Cu solute at the fcc Al Σ5 (001) twist grain boundary (Γ = 1/0.80 atoms/nm²) was studied in PBEsol (remark: the same calculation in r2SCAN missed its lab check), where its E_seg,min (from a bulk Al substitutional site, negative if bound) equals -0.29 eV.